First-principles data

Crystal & Space group & Case & Method & Remark & Result \\
\hline
a-In–Ga–Zn–O with cation ratio In:Ga:Zn = 1:4:1 & - & O atom (bonded to 1 In and 2 Ga; 3.39 Å from the defect) at interstitial H (charge +1; as a hydroxyl; nearest metals In at 2.4 Å, Ga at 2.5 Å, Ga at 2.6 Å, Ga at 2.8 Å and Ga at 3.0 Å) & DFT-r2SCAN & such values missed their lab check; a learned potential made the glass & quadrupole coupling C_Q of ¹⁷O 6.35 MHz; field-gradient asymmetry η 0.25 \\
Al$_2$Ti & Cmmm, No. 65 & 0.2 at.% excess Al, with the a axis shorter than b & PBEsol + dilute-defect thermodynamics & the same calculation in r2SCAN missed its lab check on diffusion in compounds; a lower path may exist & effective activation energy at 300 °C of diffusion by the divacancy, formation plus migration (along a) 4.13 eV; effective activation energy at 300 °C of diffusion by the Ti interstitial, formation plus migration (along a) 6.10 eV \\
germanium (100) surface in the 2×1 reconstruction with one hydrogen atom at each end of every dimer & - & etch step (*Ge)2(*GeH)GeF + HCl(g) → (*Ge)2GeClF + *GeH2 (HCl breaking the Ge-Ge dimer bond), 1.28 nm² cell & HSE06-D3(BJ)//r²SCAN+rVV10 with a ωB97M-V cluster correction & r2SCAN+rVV10 missed its lab check on barriers & activation barrier (from the adsorbed state) 1.69 eV; transition-state energy (relative to the separated reactants) 1.35 eV; reverse barrier 2.16 eV \\
zinc-blende InAs & F-43m, No. 216 & B-for-In substitution, neutral & PBEsol (partly with r²SCAN force constants) + T-matrix and Boltzmann transport & the same calculation in r2SCAN missed its lab check; the host's gap nearly or wholly closes in this functional & lattice thermal conductivity at 300 K (1e17 defects/cm³) 20.8 W/(m K); lattice thermal conductivity at 300 K (1e18 defects/cm³) 20.6 W/(m K); lattice thermal conductivity at 300 K (1e19 defects/cm³) 19.2 W/(m K); lattice thermal conductivity at 300 K (1e20 defects/cm³) 13.2 W/(m K); lattice thermal conductivity at 300 K (1e21 defects/cm³) 5.95 W/(m K) \\
a free-standing (101) film of 2 cation layers cut from tetragonal (P42/nmc) ZrO2 & - & indexed on a 3.6 × 3.6 × 5.2 Å cell, in-plane lattice relaxed, with areas as cut, bare & HSE06 on r²SCAN+rVV10 geometries & not checked against measurements; the film left that phase as it relaxed, and what it became depends on the search & excess energy per surface area (mean of both faces, relative to the crystal) 0.744 J/m²; energy relative to the bulk monoclinic (P21/c) phase 623.0 meV per cation; magnitude of the difference between its faces' vacuum levels 0.00 eV \\
a-InGaZnO$_4$ & - & O atom (of a hydroxyl; neighbours Zn at 1.95 Å (which has 4 O), In at 2.11 Å (6 O), In at 2.41 Å (6 O); H at 0.979 Å; 0.98 Å from the defect) at interstitial H (charge +1; as a hydroxyl; nearest metals Zn at 2.3 Å, Zn at 2.5 Å, In at 2.5 Å, In at 2.6 Å and In at 2.8 Å), 1 eV broadening, energy scale calibrated to ZnO's measured peak & r²SCAN with a full core hole & such values missed their lab check; a learned potential made the glass & onset of the O K-edge absorption (where the cross-section reaches 0.25 Mb) 533.50 eV; centroid of the O K-edge absorption (over 528 to 548 eV) 539.62 eV; peak energy of the O K-edge absorption (1st of 3 peaks) 536.3 eV; peak energy of the O K-edge absorption (2nd of 3 peaks) 539.4 eV; peak energy of the O K-edge absorption (3rd of 3 peaks) 543.2 eV \\
Si dangling bond (backed by two O and one Si) with added H near the interface of SiO2 on Si0.75Ge0.25(110) strained to Si & - & 1.4 Å into the amorphous SiO2 from interface 1 & DFT-HSE06 & one site in one model; shallow levels aren't counted; a lower structure may be missing & stable charge across the gap of Si0.75Ge0.25 0.00 e \\
pristine W(110) & - & reaction WCl5 → WCl5* (between the inhibitors) at a full inhibitor layer of bis(dimethylamino)dimethylsilane (bound by SiMe2(NMe2)2 → SiC4H12N* + C2H6N*; 1.3 per nm²), 1.48 nm² cell, gas at 10 Pa & transition-state theory on rev-vdW-DF2//r²SCAN+rVV10 & not checked against measurements; from a constrained structure, not a true saddle; the adsorbed precursor is ionized, so this holds only at about one per cell; the top may be a constrained point on the way into the layer; with estimated vibrations & log10 of the net rate per site in s⁻¹, ignoring competing reactions (250 °C) 4.1; log10 of the net rate per site in s⁻¹, ignoring competing reactions (400 °C) 4.0; log10 of the net rate per site in s⁻¹, ignoring competing reactions (550 °C) 3.7 \\
the gas-phase reaction Ni(acnac)2 → Ni(acnac) + acnac & - & acnac: 4-methylamino-3-penten-2-onato & a collision-limit estimate on ωB97M-V//PBE0-D3(BJ) & not checked against measurements; a ground state's spin is unsure & log10 of an upper bound on the high-pressure rate constant in s⁻¹ (200 °C) -19.1; log10 of an upper bound on the high-pressure rate constant in s⁻¹ (300 °C) -12.2; log10 of an upper bound on the high-pressure rate constant in s⁻¹ (400 °C) -7.3 \\
GaN (P63mc) with Mg on 2.08% of the Ga sites (9.2×10²⁰ cm⁻³) & - & periodic array of neutral dopants, at the undoped r2SCAN lattice, no spin-orbit coupling & HSE06 on r²SCAN geometries & this method missed its lab check & optical effective mass along c (undoped host with as many holes in rigid bands) 1.37 m_e; optical effective mass perpendicular to c (undoped host with as many holes in rigid bands) 1.38 m_e \\
addition reaction WOCl$_4$ + NH$_3$ → W(NH$_2$)(OH)Cl$_4$ in the gas phase & - & - & CCSD(T)//ωB97X-D3(BJ) & not checked against measurements & reaction enthalpy at 298 K 41.4 kJ/mol \\
Cl$_2$ on Mo(110) precovered with 0.5 ML O in threefold hollow sites, (2×1) cell & - & coverage 0.89 per nm², reacted: split into 2 × Cl (on Mo), 1 Cl-Cl bond opened & r²SCAN+rVV10 & not checked against measurements & reactive adsorption energy from the gas (negative if exothermic) -5.41 eV \\
β-Si$_3$N$_4$(0001) surface terminated with 6.0 NH$_2$ and 6.0 NH per nm² & - & band of the symmetric N-C stretch of CH3 bonded to N (mixed with the rock of CH3 bonded to N; 3 modes per cell) at the reacting site after the step N-H* + Hf(NMe2)4 → N-Hf(NMe2)3* + HNMe2, 1.5 nm² cell & DFT-PBEsol & not checked against measurements; the product may have lower forms; rough, from few k-points & infrared intensity (per cell, summed over both in-plane directions) 440 km/mol \\
non-crystalline Ga-Zn oxide of metal composition Ga:Zn = 1:5 & - & metal atom (of those within 4 Å) whose 1s level changes most at interstitial H (charge +1) & r²SCAN ΔSCF & not checked against measurements; a learned potential made the glass; some sites include a lasting rearrangement of the glass & scatter (1σ) of the core-level Zn 2p binding-energy shift (over 6 sites where that is Zn) 0.29 eV \\
zinc blende GaN with Zn on 6.25% of the cation sites and compensating vacancies on 2.08% of the N sites & - & stress-free, one quasi-random Ga45Zn3N47 cell & HSE06 on r²SCAN+rVV10 geometries & not checked against measurements & energy relative to the wurtzite phase 6.3 meV per formula unit \\
elementary step SiI$_2$* → SiI* + I* on the Si-terminated (210) surface of TiSi (cell with b < c < a) & - & - & optB88-vdW//rev-vdW-DF2 & the same calculation in rev-vdW-DF2 missed its lab check; the top lies below the separated reactants or products & energy of the transition state relative to the gas-phase reactant -2.84 eV \\
amorphous SiO$_2$ surface with an OH density of 4.1 nm⁻² & - & reaction O-H* + Hf(NMe2)4 → O-Hf(NMe2)3* + HNMe2 (Hf(NMe2)4 = tetrakis(dimethylamido)hafnium) at a full inhibitor layer of 1,2,4-triazole (bound by triazole + OH* → C2H2N3* + H2O; 3.4 per nm²), less one molecule per cell,, 1.45 nm² cell & ωB97M-V//r²SCAN+rVV10 & not checked against measurements; from a constrained structure, not a true saddle; one patch of a glass that a learned potential made; the slab has a lower form & transition-state energy (relative to the separated reactants) -1.56 eV \\
an isolated pair of neutral B and Br atoms & - & lowest electronic state found, relative to the separate atoms & scalar-relativistic r²SCAN & not checked against measurements & interaction energy (1.5 Å apart) -2.078 eV; interaction energy (1.6 Å apart) -3.451 eV \\
aqueous B–O bond breaking by the OH⁻ ion in borosilicate glass modeled as the cluster [B(OH)F$_2$-OSiH$_3$]⁻ & - & 3 further explicit waters, etchant at 1 mol/L, dissociative path & DLPNO-CCSD(T)/CBS//B3LYP-D4 plus ωB97M-V/SMD solvation & this method missed its lab check; continuum solvation is poor at so high a charge & Gibbs energy barrier at 25 °C (largest rise from the reactants or any minimum reached first) 95.0 kJ/mol; log10 of the Eyring rate per bond in s⁻¹ (25 °C, 1 mol/L of etchant) -3.8 \\
O vacancy in amorphous In–Ga–O with a cation ratio In:Ga of 3:1 & - & mean over 5 sites with 2 In + 1 Ga around the O site, Fermi level at the conduction band minimum, against ½O2 & DFT-HSE06 & a learned potential made the glass; not checked against measurements & formation energy (charge +2) 2.61 eV \\
h-BN-like Al$_{0.83}$Sc$_{0.17}$N with 12.5% In substitution on the cation sublattice, layers constrained to be planar & - & stress-free, one quasi-random Al34Sc8In6N48 cell & r²SCAN+rVV10 & - & mean Bader charge of Al 2.51 e; mean Bader charge of In 1.62 e; mean Bader charge of Sc 1.89 e; mean Bader charge of N -2.30 e \\
a-In–Ga–Zn–O with cation ratio In:Ga:Zn = 1:2:1 & - & Zn atom (neighbours O at 1.96, 2.00 and 2.00 Å; H at 1.64 Å; nearest metal Zn at 2.89 Å; 1.64 Å from the defect) at an O vacancy holding two H (charge 0; as two H on metals; the missing O was bonded to 1 Ga and 3 Zn; nearest metals Zn at 1.7 Å, Zn at 1.9 Å, Zn at 1.9 Å, Ga at 2.4 Å and In at 3.5 Å) & r²SCAN ΔSCF & not checked against measurements; a learned potential made the glass; includes a lasting rearrangement of the glass & core-level Zn 2p binding-energy shift (relative to its element's mean in the defect-free film) 0.49 eV \\
pair of bare Ru(0001) and, as its reference, amorphous SiO$_2$ with 4.1 OH/nm² & - & initial uptake of (2,4-dimethylpentadienyl)(ethylcyclopentadienyl)ruthenium after the inhibitor butanal (100 Pa; a layer with a one-molecule gap in each cell wherever it stays), precursor at 10 Pa & transition-state theory on optB88-vdW//r²SCAN+rVV10 (no better than guessing on published processes) & r2SCAN+rVV10 missed its lab check on sticking probabilities; first steps on ideal surfaces, not a film's selectivity; one patch of a glass that a learned potential made; the slab has a lower form; this approach missed its lab check on selectivity; uptake on Ru(0001) may be too high; uptake on SiO2 is rough & log10 of the uptake rate on Ru(0001) over that on SiO2 (250 °C) 2.5; log10 of the uptake rate on Ru(0001) over that on SiO2 (350 °C) 1.2 \\
single Cl-for-O substitution in an amorphous oxide with cation composition In:Ga:Zn = 1:3:2 & - & at an O site originally bonded to Ga at 1.82 Å, Zn at 1.99 Å, Zn at 2.00 Å, Zn at 2.02 Å, Fermi level at the conduction band minimum, against ½Cl2 and ½O2 & DD-PBE0 & a learned potential made the glass; not checked against measurements; one site in one model & formation energy (charge +1) 3.05 eV \\
monolayer SnSe2 on a polar monolayer of CuInP2Se6 & - & √3×√3 on 1×1 cells, rotated by 30°, the polar layer strained to fit, the polar layer's dipole away from SnSe2, which lies on its side without the Cu & r²SCAN+rVV10 & not checked against measurements & valence band maximum relative to the vacuum above (at K in the supercell's folded zone) -6.239 eV; share of the valence band maximum on layer 1 from the bottom 94 %; share of the valence band maximum on layer 2 from the bottom 6 %; conduction band minimum relative to the vacuum above (at M in the supercell's folded zone) -5.207 eV; share of the conduction band minimum on layer 1 from the bottom 5 %; share of the conduction band minimum on layer 2 from the bottom 95 % \\
baddeleyite-type HfO$_2$ & - & O interstitial, in its lowest form at each charge & DFT-r2SCAN & not checked against measurements & transition level above valence band (+1/0) 0.31 eV; pressure coefficient of the transition level's height above the valence band (+1/0) -26 meV/GPa; pressure coefficient of the transition level's depth below the conduction band (+1/0) 31 meV/GPa \\
TaP & I41md & - & PBEsol on rescaled r²SCAN geometries & not checked against measurements & bulk ballistic conductance per area at 300 K (along [001]) 0.0242 ×10¹⁵ S/m² \\
Si2N2O on Si(001) & - & Si dangling bond (backed by three Si, a centre of the Pb family) near the interface, 0.8 Å into the Si from interface 1, total charge 0, reaction: Si• + H2O → Si-OH + H & DFT-r2SCAN & one path at one site in one model; the bonds that change differ from those named; the released atom ends up bonded, not free; only H's modes are counted; not checked against measurements & zero-point correction to the forward barrier (with hydrogen) -0.233 eV; zero-point correction to the forward barrier (with deuterium) -0.164 eV; zero-point correction to the reverse barrier (with hydrogen) -0.143 eV; zero-point correction to the reverse barrier (with deuterium) -0.101 eV; zero-point correction to the reaction energy (with hydrogen) -0.090 eV; zero-point correction to the reaction energy (with deuterium) -0.063 eV \\
SiHF adsorbed on C54-TiSi$_2$(111) with Si termination & - & - & r²SCAN+rVV10//rev-vdW-DF2 & the same calculation in rev-vdW-DF2 missed its lab check & formation energy (against HF(g), SiH4(g) and H2(g)) -1.63 eV \\
non-crystalline In-Zn oxide of metal composition In:Zn = 1:3 & - & Zn atom (bonded to 5 O; to 4 O without the defect; 3.70 Å from the defect) at interstitial H (charge -1; as H on metal; nearest metals Zn at 1.6 Å, Zn at 1.9 Å, In at 2.7 Å, Zn at 2.9 Å and Zn at 2.9 Å) & LAK on r²SCAN geometries & such values missed their lab check; a learned potential made the glass; usually not the lowest form at this charge; includes a lasting rearrangement of the glass & quadrupole coupling C_Q of ⁶⁷Zn -23.9 MHz \\
hafnon (HfSiO$_4$) & - & O vacancy defect paired with interstitial H, charge -2, spin 1/2, about C1 symmetry, nucleus: Hf with 1 H at 2.02 Å and 7 O at 2.09 to 2.33 Å, 3.13 Å from the atom with the most spin & PBEsol on HSE06 geometries & hardly checked against measurements for such a metal; the orbital term is left out, and may be large; the isotropic part lacks core polarization & isotropic ¹⁷⁷Hf hyperfine coupling a 73.8 MHz; axial ¹⁷⁷Hf hyperfine coupling b (A∥ = a + 2b) 8.40 MHz \\
pair of neutral K and Ba atoms in vacuum & - & lowest electronic state found, positive if the Ba end is positive & scalar-relativistic r²SCAN & - & dipole moment (2 Å apart) -1.22 D; dipole moment (2.2 Å apart) -0.90 D; dipole moment (2.4 Å apart) -0.95 D; dipole moment (2.6 Å apart) -1.21 D; dipole moment (2.8 Å apart) -1.54 D; dipole moment (3 Å apart) -1.87 D \\